Calculated properties

With r2SCAN+rVV10, we obtain for the (101) surface of Co2NbGa [P4/mmm] a vacuum work function of 3.94 eV.

Calculations on a (103) slab of AlTcZr2 [P4/mmm, #123] with DFT-r2SCAN yield a vacuum work function of 3.93 eV.